Computed values

- tetragonal YMnC in P4$_2$/nnm: r²SCAN magnetic moment per atom 0.00 μB/atom
- rhombohedral Co$_3$Cu$_5$ in R-3m: GGA-PBEsol (remark: the magnetic order is undecided) magnetic moment per atom 0.20 μB/atom
- rhombohedral BiCu$_2$InTe$_4$ in R-3m: r2SCAN+rVV10 magnetic moment per atom 0.00 μB/atom
- triclinic Fe$_3$NS$_2$ in P1: r²SCAN magnetic moment per atom 0.00 μB/atom
- orthorhombic potassium aurate (KAuO$_2$) in Cmce: r²SCAN magnetic moment per atom 0.00 μB/atom
- orthorhombic RhVS$_4$ in Pnma: r2SCAN+rVV10 (remark: the magnetic order is undecided) magnetic moment per atom 0.33 μB/atom
- rhombohedral V$_4$Si in R-3c: r²SCAN magnetic moment per atom 0.00 μB/atom
- rhombohedral Y$_3$ScP$_4$ in R-3m: r2SCANh magnetic moment per atom 0.00 μB/atom
- orthorhombic YSe$_2$F in Cmcm: r2SCAN+rVV10 magnetic moment per atom 0.00 μB/atom
- La2Co4Cu5Ag in Cmmm: r²SCAN (remark: the magnetic order is undecided) magnetic moment per atom 0.47 μB/atom
- cubic Fe$_3$GaO$_6$ in Ia-3: r2SCAN+U magnetic moment per atom 0.00 μB/atom
- rhombohedral ScSbSe$_2$ in R-3m: r2SCAN+rVV10 magnetic moment per atom 0.00 μB/atom
- monoclinic LiMn$_6$O$_{12}$ in P2/m: HSE06 (remark: the magnetic order is undecided) magnetic moment per atom 0.37 μB/atom
- trigonal Pt$_3$AlO$_2$ in P-3m1: r²SCAN (remark: the magnetic order is undecided) magnetic moment per atom 0.07 μB/atom
- tetragonal ordered Zr$_{0.5}$Ti$_{2.5}$Sb in P-4m2: GGA-PBEsol magnetic moment per atom 0.00 μB/atom
- hexagonal AlRhO$_3$ in P6$_3$/mmc: r²SCAN magnetic moment per atom 0.00 μB/atom
- rhombohedral Mo$_8$O$_{21}$ in R-3m: r2SCAN+U magnetic moment per atom 0.00 μB/atom
- tetragonal CuGaO in I4/mmm: r²SCAN magnetic moment per atom 0.00 μB/atom
- LaY2GaO6 in Cc: r²SCAN magnetic moment per atom 0.00 μB/atom
- cubic La$_{21}$Mn$_8$Sn$_7$C$_{12}$ in Fm-3m: r²SCAN (remark: the magnetic order is undecided) magnetic moment per atom 0.00 μB/atom
- orthorhombic La$_2$Cu$_2$O$_5$ in Pbam: r2SCAN+U magnetic moment per atom 0.00 μB/atom
- monoclinic Ba$_4$CuN$_3$ in P2$_1$/c: r²SCAN magnetic moment per atom 0.00 μB/atom
- LiHgTl3Sb4 in P-43m: r2SCAN+rVV10 magnetic moment per atom 0.00 μB/atom
- hexagonal YHf$_3$N$_5$ in P6$_3$/mmc: r²SCAN magnetic moment per atom 0.00 μB/atom